Calculated properties

SiO2 (amorphous, ordinary density, from bond switching), one CO2 molecule
functional: transition-state theory on rev-vdW-DF2 on r²SCAN+rVV10 geometries
remark: not checked against measurements; the glass is a bond-switching model; may hold only below about 10^4 Pa; uncertain by an order of magnitude or more; a real film may be far more permeable
median log10 gas permeability over 5 cells (mol·m⁻¹·s⁻¹·Pa⁻¹, dilute limit, 25 °C): -30.0

amorphous organosilicate dielectric (SiCOH) averaging 0.67 methyl groups per silicon atom (simulated as Si27C18O45H54), one triplet O2 molecule, at the bottleneck in one periodic cell, closest contact 2.23 Å between O of the gas and H of the glass, opening centred 1.84 Å from the nearest atom of the undisturbed structure
functional: transition-state theory on r²SCAN+rVV10
remark: not checked against measurements; the glass is a bond-switching model; the search can miss sites where the gas takes an electron or reacts; uncertain by an order of magnitude or more; a real film may be far more permeable
log₁₀[P/(mol m⁻¹ s⁻¹ Pa⁻¹)] (that cell, dilute gas, 25 °C): -21.2
log₁₀[P/(mol m⁻¹ s⁻¹ Pa⁻¹)] (that cell, dilute gas, 200 °C): -18.8
log₁₀[P/(mol m⁻¹ s⁻¹ Pa⁻¹)] (that cell, dilute gas, 400 °C): -17.6

hydrogenated amorphous carbon (a-C:H, 36 at.% H, C96H54 cell), one CH4 molecule, at the limiting aperture of a single model cell, centered 1.52 Å from the closest atom of the undeformed glass, with a nearest contact of 1.38 Å from diffusant H to network H
functional: transition-state theory on r²SCAN+rVV10
remark: not checked against measurements; the glass is a bond-switching model; uncertain by an order of magnitude or more; a real film may be far more permeable
log₁₀[P/(mol m⁻¹ s⁻¹ Pa⁻¹)] (that cell, dilute gas, 25 °C): -81.2
log₁₀[P/(mol m⁻¹ s⁻¹ Pa⁻¹)] (that cell, dilute gas, 200 °C): -57.1
log₁₀[P/(mol m⁻¹ s⁻¹ Pa⁻¹)] (that cell, dilute gas, 400 °C): -44.9

H-free amorphous silicon oxycarbide with 9 at.% C (Si42C10O64 model), one HCl molecule
functional: transition-state theory on rev-vdW-DF2 on r²SCAN+rVV10 geometries
remark: not checked against measurements; the glass is a bond-switching model; for the intact gas, which may also react with the glass; uncertain by an order of magnitude or more; a real film may be far more permeable; in some cells the top is approximate, as no saddle converged
median log10 gas permeability over 5 cells (mol·m⁻¹·s⁻¹·Pa⁻¹, dilute limit, 200 °C): -24.0
median log10 gas permeability over 5 cells (mol·m⁻¹·s⁻¹·Pa⁻¹, dilute limit, 400 °C): -21.5
median log10 gas permeability over 5 cells (mol·m⁻¹·s⁻¹·Pa⁻¹, dilute limit, 900 °C): -18.9

SiO2 (amorphous, Si:OH = 6:1, model formula Si36O75H6), one HF molecule
functional: transition-state theory on r²SCAN on r²SCAN+rVV10 geometries
remark: not checked against measurements; the glass is a bond-switching model; uncertain by an order of magnitude or more; a real film may be far more permeable; in some cells a lower path may be missing
median log10 gas permeability over 5 cells (mol·m⁻¹·s⁻¹·Pa⁻¹, dilute limit, 200 °C): -16.9
median log10 gas permeability over 5 cells (mol·m⁻¹·s⁻¹·Pa⁻¹, dilute limit, 400 °C): -16.3

B- and P-doped silica glass with B:P:Si = 3:2:14 (simulated as Si28B6P4O75), one CO molecule
functional: transition-state theory on PBE0-D3(BJ) on r²SCAN+rVV10 geometries
remark: not checked against measurements; the glass is a bond-switching model; uncertain by an order of magnitude or more; a real film may be far more permeable; in some cells what the saddle joins is unconfirmed, or the top is approximate, as no saddle converged
median log10 gas permeability over 5 cells (mol·m⁻¹·s⁻¹·Pa⁻¹, dilute limit, 25 °C): -29.7
median log10 gas permeability over 5 cells (mol·m⁻¹·s⁻¹·Pa⁻¹, dilute limit, 200 °C): -24.4
median log10 gas permeability over 5 cells (mol·m⁻¹·s⁻¹·Pa⁻¹, dilute limit, 400 °C): -21.6
median log10 gas permeability over 5 cells (mol·m⁻¹·s⁻¹·Pa⁻¹, dilute limit, 900 °C): -18.7

amorphous organosilica (SiCOH) with a quarter of its siloxane linkages replaced by Si-CH2-Si (represented by Si32C16O48H32), one NO molecule
functional: transition-state theory on rev-vdW-DF2 on r²SCAN+rVV10 geometries
remark: not checked against measurements; the glass is a bond-switching model; the search can miss sites where the gas takes an electron or reacts; uncertain by an order of magnitude or more; a real film may be far more permeable
median log10 gas permeability over 5 cells (mol·m⁻¹·s⁻¹·Pa⁻¹, dilute limit, 25 °C): -23.8
median log10 gas permeability over 5 cells (mol·m⁻¹·s⁻¹·Pa⁻¹, dilute limit, 200 °C): -20.6
median log10 gas permeability over 5 cells (mol·m⁻¹·s⁻¹·Pa⁻¹, dilute limit, 400 °C): -18.9

non-crystalline SiCN hydrogenated to 39 at.% H (cell formula Si36N22C28H54), one H2O molecule, at the limiting aperture of a single model cell, centered 2.03 Å from the closest atom of the undeformed glass, with a nearest contact of 1.46 Å from diffusant H to network H
functional: transition-state theory on r²SCAN+rVV10
remark: not checked against measurements; the glass is a bond-switching model; may hold only below about 10^3 Pa; for the intact gas, which may also react with the glass; uncertain by an order of magnitude or more; a real film may be far more permeable
log₁₀[P/(mol m⁻¹ s⁻¹ Pa⁻¹)] (that cell, dilute gas, 25 °C): -12.5

organosilicate glass (SiCOH) with one methyl group to three Si (modelled as Si30C10O55H30), one HCl molecule, at one cell's bottleneck, centred 1.02 Å from the nearest atom of the undisturbed glass, closest contact H to O 1.89 Å
functional: transition-state theory on r²SCAN+rVV10
remark: not checked against measurements; the glass is a bond-switching model; may hold only below about 10^5 Pa; uncertain by an order of magnitude or more; a real film may be far more permeable
log₁₀[P/(mol m⁻¹ s⁻¹ Pa⁻¹)] (that cell, dilute gas, 25 °C): -23.5

a-SiC:H with 42 at.% H (modeled as Si40C44H60), one H2 molecule
functional: transition-state theory on PBE0-D3(BJ) on r²SCAN+rVV10 geometries
remark: not checked against measurements; the glass is a bond-switching model; uncertain by an order of magnitude or more; a real film may be far more permeable
median log10 gas permeability over 5 cells (mol·m⁻¹·s⁻¹·Pa⁻¹, dilute limit, 25 °C): -25.1
median log10 gas permeability over 5 cells (mol·m⁻¹·s⁻¹·Pa⁻¹, dilute limit, 200 °C): -20.7
median log10 gas permeability over 5 cells (mol·m⁻¹·s⁻¹·Pa⁻¹, dilute limit, 400 °C): -18.4

non-crystalline SiCN hydrogenated to 21 at.% H (cell formula Si46N32C26H28), one Kr atom, at the bottleneck window of one cell, a ring made up of 9 Si, 4 C and 5 N, centered 1.28 Å from the nearest atom of the guest-free glass, shortest contact r(Kr···H) = 2.17 Å
functional: transition-state theory on r²SCAN+rVV10
remark: not checked against measurements; the glass is a bond-switching model; uncertain by an order of magnitude or more; a real film may be far more permeable
log₁₀[P/(mol m⁻¹ s⁻¹ Pa⁻¹)] (that cell, dilute gas, 25 °C): -73.6
log₁₀[P/(mol m⁻¹ s⁻¹ Pa⁻¹)] (that cell, dilute gas, 200 °C): -51.7
log₁₀[P/(mol m⁻¹ s⁻¹ Pa⁻¹)] (that cell, dilute gas, 400 °C): -40.7